Simulation summary

## La1 O3 Y1 (10-11) surface (#191), 12.1 Å film
DFT (r2SCAN) results
calculated smallest direct gap: 2.624 eV

## Tl2Cr2PbO8 (R-3m), Sn substituting for Cr, 1 in 4
DFT (r2SCAN) results
lattice constant a: 5.998 Å
lattice constant c: 20.34 Å
mean distance from the doped site to its 4 nearest neighbours: 1.950 Å
change in volume per atom: 1.978 %

## delta-WC, Nb_{W}, 1 in 18
hybrid DFT (HSE06) results
density of states within about 0.4 eV of the Fermi level: 0.147 states/eV per atom

## Al2 Co3 Cu1 (#123)
DFT (LDA) results
calculated band gap: 0.00 eV

## Ba2Ca2PBiO (I4mm), neutral Ba vacancy (14-fold site), 35-atom cell, from the pure elements
AM05 results
remark: doubtful: it includes the strain energy of another functional's geometry
formation energy: 3.85 eV

## K4MgCdSn2 (P-6m2), (11-20) surface, 7.8 Å film
DFT (r2SCAN) results
mean distance to the nearest neighbour: 3.171 Å
distance between the film's outermost nuclei: 6.700 Å
shortest distance between two atoms: 2.771 Å

## Ag8 P1 (100) surface (#139), 8.6 Å film
DFT (r2SCAN) results
remark: doubtful
work function: 4.38 eV

## Ge2 Nb1 Ti2 (#127)
DFT (r2SCAN) results
lattice constant a: 6.818 Å
lattice constant c: 3.476 Å

## Hf1 Sb2 V1 Zr5 (#38)
DFT-PBEsol results
longitudinal speed of sound in a polycrystal: 4.752 km/s
transverse speed of sound in a polycrystal: 2.496 km/s
elastic Debye temperature: 301.4 K

## Al3 Ga1 In4 P8 (#6)
r²SCAN+D3(BJ)-ATM results
calculated widest gap near the Fermi level: 1.502 eV
calculated gap between filled and empty levels: 1.502 eV

## Lu2Pt (Pnma), (010) surface, 9.2 Å film
hybrid DFT (HSE06) results
calculated band gap: 0.00 eV

## InBi (P4/nmm)
DFT (r2SCAN) results
remark: doubtful: it relaxed to a cell whose proportions differ from the given one's by over 8%
density of states within about 0.4 eV of the Fermi level: 0.287 states/eV per atom

## Al1 Ca2 Ga1 In2 Mg10 (#5)
rMS-RPBEl results
remark: doubtful: the cell and its end members may not have kept one structure
energy of mixing from CaMg5InGa and CaMg5AlIn in the C2/c structure: 1.525 meV/atom

## Pt2 S3 Se5 Ti2 (#6), neutral V_{Pt} (site 2 of 2), 24-atom cell, from the pure elements
HSE06+D3(BJ) results
remark: doubtful: it includes the strain energy of another functional's geometry
formation energy: 4.55 eV

## Ta3W (P4/mmm)
DFT-PBEsol results
volume: 17.1 Å³ per atom

## Np (#129), Zr_{Np} (site 2 of 2), 1 in 32
DFT (r2SCAN) results
lattice constant a: 4.581 Å
lattice constant c: 3.485 Å
mean distance from the doped site to its 4 nearest neighbours: 2.796 Å
change in volume per atom: 0.744 %

## As1 Co1 Cu1 Lu1 P1 (#20)
SevenNet-l3i5 (machine-learned potential) results
remark: doubtful: it relaxed to a cell whose proportions differ from the given one's by over 8%
transverse speed of sound in a polycrystal: 1.479 km/s
elastic Debye temperature: 201.8 K

## S1 Se4 Sr5 (#139), neutral V_{Se} (site 2 of 2), 30-atom cell
DFT-PBEsol results
remark: doubtful
net spin moment of the cell: 0.256 μB
largest spin moment on one atom: 0.009 μB

## Cr1 Pd8 (100) surface (#139), 4.1 Å film
PBEsol+DMFT results
remark: not the ground state
largest lasting moment of a d shell in the paramagnet: 4.355 μB
largest instantaneous moment of a d shell: 4.438 μB
mass enhancement of the quasiparticles: 1.656

## Co5 Nb1 (#216), neutral B_{i}, 24-atom cell
DFT-PBEsol results
density of states within about 0.4 eV of the Fermi level: 1.300 states/eV per atom
spin polarisation near the Fermi level: -46.18 %
net spin moment of the cell: 17.95 μB
largest spin moment on one atom: 1.630 μB

## Cd1 O1, thin (10-10)-oriented layer, about 13 Å thick
TASK results
calculated band gap: 1.03 eV

## Pd2 Ti1 (#139), Nb_{Pd}, 1 in 18
BEEF-vdW results
density of states within about 0.4 eV of the Fermi level: 0.778 states/eV per atom

## Ca2 Ni1 (010) surface (#62), 5.9 Å film
MACE-MPA-0 (machine-learned potential) results
surface energy: 0.55 J/m²

## Ga7As5Sb2 (P1), neutral As-on-Sb antisite (site 2 of 2), 28-atom cell, from the pure elements
DFT (r2SCAN) results
formation energy: -0.53 eV